DFT results

amorphous indium gallium oxide with an atomic In:Ga ratio of 1:5, Ga atom (bonded to 6 O; 3.85 Å from the defect) at an O vacancy holding one H (charge +1; as H on metal; the missing O was bonded to 1 In and 2 Ga; nearest metals Ga at 1.7 Å, In at 2.2 Å, Ga at 2.8 Å, Ga at 3.0 Å and Ga at 3.3 Å) | r2SCAN (remark: such values missed their lab check; a learned potential made the glass; includes a lasting rearrangement of the glass; the sign means little, as η is near 1) | quadrupole coupling C_Q of ⁷¹Ga -16.3 MHz | field-gradient asymmetry η 0.96
amorphous phase of In-Ga-Zn-O with 1:4:1 cation stoichiometry, Ga atom (bonded to 4 O; 3.53 Å from the defect) at interstitial H (charge +1; as a hydroxyl; nearest metals Ga at 2.4 Å, In at 2.7 Å, Ga at 3.0 Å, Zn at 3.1 Å and Ga at 3.4 Å) | r2SCAN (remark: such values missed their lab check; a learned potential made the glass) | quadrupole coupling C_Q of ⁷¹Ga 31.7 MHz | field-gradient asymmetry η 0.43
amorphous gallium zinc oxide with an atomic Ga:Zn ratio of 1:5, Ga atom (with a share of the trapped electrons; neighbours O at 1.88, 1.88 and 1.95 Å; nearest metal Ga at 2.50 Å; 1.79 Å from the defect) at an O vacancy with one H 2.3 Å away (charge -1; as H on metal; the missing O was bonded to 2 Ga and 1 Zn; the metals nearest to the vacant site are Ga at 1.6 Å, Ga at 1.8 Å, Zn at 2.5 Å, Zn at 2.9 Å and Zn at 3.3 Å) | r2SCAN (remark: such values missed their lab check; a learned potential made the glass; metals trap two of the electrons, and in HSE06 such forms are almost never as stable as charge +1) | quadrupole coupling C_Q of ⁷¹Ga -17.1 MHz | field-gradient asymmetry η 0.33
amorphous gallium zinc oxide with an atomic Ga:Zn ratio of 1:1, Ga atom (bonded to 4 O; 2.25 Å from the defect) at an O vacancy (charge +2; the missing O was bonded to 3 Ga; nearest metals Ga at 1.8 Å, Ga at 1.8 Å, Ga at 2.3 Å, Zn at 3.3 Å and Zn at 3.4 Å) | LAK on r2SCAN geometries (remark: such values missed their lab check; a learned potential made the glass; includes a lasting rearrangement of the glass) | quadrupole coupling C_Q of ⁷¹Ga 15.2 MHz
glassy Ga₂O₃, Ga atom (bonded to 4 O at 1.84 to 1.86 Å) (the higher in coupling of 2 such), defect-free, quenched sample 8 | r2SCAN with semicore states (remark: such values missed their lab check; a learned potential made the glass) | quadrupole coupling C_Q of ⁷¹Ga 6.9 MHz
amorphous gallium zinc oxide with an atomic Ga:Zn ratio of 1:2, Ga atom (bonded to 4 O; 2.52 Å from the defect) at interstitial H (charge -1; as a hydroxyl; nearest metals Zn at 2.4 Å, Zn at 2.4 Å, Ga at 2.5 Å, Zn at 2.9 Å and Zn at 3.1 Å) | HSE06 on r2SCAN geometries (remark: such values missed their lab check; a learned potential made the glass; metals trap two of the electrons, and in HSE06 such forms are almost never as stable as charge +1; includes a lasting rearrangement of the glass) | quadrupole coupling C_Q of ⁷¹Ga -11.5 MHz
amorphous gallium zinc oxide with an atomic Ga:Zn ratio of 5:1, Ga atom (bonded to 5 O; 3.15 Å from the defect) at interstitial H (charge -1; as a hydroxyl; nearest metals Ga at 2.3 Å, Ga at 2.3 Å, Zn at 3.0 Å, Ga at 3.0 Å and Ga at 3.1 Å) | r2SCAN (remark: such values missed their lab check; a learned potential made the glass; the structure isn't a minimum in HSE06; metals trap two of the electrons) | quadrupole coupling C_Q of ⁷¹Ga -6.5 MHz | field-gradient asymmetry η 0.82
amorphous phase of In-Ga-Zn-O with 2:3:1 cation stoichiometry, Ga atom (bonded to 4 O; 3.29 Å from the defect) at an O vacancy holding two H (charge +2; as one H on metal and a hydroxyl; the missing O was bonded to 1 In, 2 Ga and 1 Zn; nearest metals Ga at 1.8 Å, Ga at 2.3 Å, In at 2.4 Å, Zn at 2.8 Å and Ga at 3.4 Å) | HSE06 on r2SCAN geometries (remark: such values missed their lab check; a learned potential made the glass; the sign means little, as η is near 1) | quadrupole coupling C_Q of ⁷¹Ga 18.1 MHz
amorphous InGaZnO4 (cooled at 3 K/ps), Ga atom (bonded to 4 O; 2.27 Å from the defect) at interstitial H (charge -1; as a hydroxyl; nearest metals Ga at 2.3 Å, Zn at 2.4 Å, Zn at 2.5 Å, Zn at 2.6 Å and In at 2.6 Å) | HSE06 on r2SCAN geometries (remark: such values missed their lab check; a learned potential made the glass; it may ionize in a larger cell; metals trap two of the electrons, and in HSE06 such forms are almost never as stable as charge +1) | quadrupole coupling C_Q of ⁷¹Ga 15.9 MHz
amorphous indium gallium oxide with an atomic In:Ga ratio of 2:1, Ga atom (bonded to 6 O; 3.72 Å from the defect) at an O vacancy holding one H (charge +1; as H on metal; the missing O was bonded to 4 In; nearest metals In at 2.2 Å, In at 2.2 Å, In at 2.4 Å, In at 2.6 Å and In at 3.6 Å) | HSE06 on r2SCAN geometries (remark: such values missed their lab check; a learned potential made the glass) | quadrupole coupling C_Q of ⁷¹Ga -12.3 MHz
amorphous In-Ga oxide (In:Ga = 1:2), Ga atom (bonded to 4 O at 1.77 to 1.94 Å), defect-free, quenched sample 4 | r2SCAN with semicore states (remark: such values missed their lab check; a learned potential made the glass) | quadrupole coupling C_Q of ⁷¹Ga 24.3 MHz
amorphous Ga-Zn oxide (Ga:Zn = 2:1), Ga atom (bonded to 5 O; 3.56 Å from the defect) at an O vacancy holding one H (charge -1; as H on metal; the missing O was bonded to 2 Ga and 1 Zn; nearest metals Ga at 1.4 Å, Zn at 1.8 Å, Ga at 2.2 Å, Ga at 3.1 Å and Ga at 3.2 Å) | r2SCAN (remark: such values missed their lab check; a learned potential made the glass; metals trap two of the electrons) | quadrupole coupling C_Q of ⁷¹Ga 14.7 MHz | field-gradient asymmetry η 0.65
amorphous phase of In-Ga-Zn-O with 1:3:6 cation stoichiometry, Ga atom (bonded to 4 O; 2.92 Å from the defect) at an O vacancy holding one H (charge -1; as H on metal; the missing O was bonded to 1 Ga and 2 Zn; nearest metals Ga at 1.8 Å, Zn at 1.9 Å, Zn at 2.5 Å, Ga at 2.9 Å and Zn at 3.4 Å) | r2SCAN (remark: such values missed their lab check; a learned potential made the glass; it may ionize in a larger cell; metals trap two of the electrons, and in HSE06 such forms are almost never as stable as charge +1) | quadrupole coupling C_Q of ⁷¹Ga 10.5 MHz | field-gradient asymmetry η 0.54
amorphous phase of In-Ga-Zn-O with 10:1:1 cation stoichiometry, Ga atom (neighbours O at 1.81, 1.81, 1.91 and 2.00 Å; nearest metal In at 2.85 Å; 2.14 Å from the defect) at an O vacancy (charge +2; the missing O was bonded to 2 In and 1 Ga; nearest metals Ga at 2.1 Å, In at 2.4 Å, In at 2.4 Å, Zn at 2.9 Å and In at 3.5 Å) | HSE06 on r2SCAN geometries (remark: such values missed their lab check; a learned potential made the glass; the sign means little, as η is near 1) | quadrupole coupling C_Q of ⁷¹Ga 40.7 MHz | field-gradient asymmetry η 0.99
amorphous phase of In-Ga-Zn-O with 3:1:1 cation stoichiometry, Ga atom (bonded to 4 O at 1.81 to 1.89 Å), defect-free, quenched sample 5 | LAK on r2SCAN geometries (remark: such values missed their lab check; a learned potential made the glass; the sign means little, as η is near 1) | quadrupole coupling C_Q of ⁷¹Ga 14.0 MHz
amorphous phase of In-Ga-Zn-O with 1:1:2 cation stoichiometry, Ga atom (bonded to 5 O at 1.87 to 2.06 Å), defect-free, quenched sample 8 | LAK on r2SCAN geometries (remark: such values missed their lab check; a learned potential made the glass) | quadrupole coupling C_Q of ⁷¹Ga -5.0 MHz
amorphous phase of In-Ga-Zn-O with 1:2:1 cation stoichiometry, Ga atom (bonded to 4 O at 1.83 to 1.85 Å), defect-free, quenched sample 5 | LAK on r2SCAN geometries (remark: such values missed their lab check; a learned potential made the glass; the sign means little, as η is near 1) | quadrupole coupling C_Q of ⁷¹Ga 11.8 MHz
amorphous phase of In-Ga-Zn-O with 2:1:3 cation stoichiometry, Ga atom (bonded to 5 O and 1 H; to 5 O without the defect; 1.89 Å from the defect) at interstitial H (charge -1; as H on metal; nearest metals In at 1.8 Å, Ga at 1.9 Å, Zn at 2.5 Å, Zn at 3.2 Å and In at 3.3 Å) | HSE06 on r2SCAN geometries (remark: such values missed their lab check; a learned potential made the glass; usually not the lowest form at this charge; includes a lasting rearrangement of the glass) | quadrupole coupling C_Q of ⁷¹Ga -20.9 MHz